Calculated properties

Calculations on Au2CuIn in I4/mmm with DFT-PBEsol yield a N(E) within ~0.2 eV of E_F of 0.277 states/eV per atom, a mean carrier speed at the Fermi energy of 13.24 10⁵ m/s, a Hill-averaged shear modulus G_H of 19.54 GPa, a Hill-averaged Young's modulus of 55.98 GPa, an elastic modulus C11 of 155.4 GPa and an elastic modulus C12 of 120.2 GPa.